DFT results

[LAK] CoPt2Si6 in Immm: density of states at the Fermi level = 0.139 states/eV per atom
[PBE+U] Ba3Ru2MnO9 in P6_3/mmc: lattice constant a = 5.848 Å, lattice constant c = 14.36 Å
[r²SCAN] SnGe2C in R3m (remark: doubtful: it includes the strain energy of another functional's geometry): formation energy = 0.45 eV/atom
[GGA-PBEsol] Pt3RuGe2Si2 in Pm: density ρ = 12.18 g/cm³, nearest-neighbor distance averaged over all atoms = 2.444 Å, lattice constant a = 5.519 Å, lattice parameter b = 3.581 Å, lattice constant c = 6.125 Å, β (conventional cell) = 90.38 °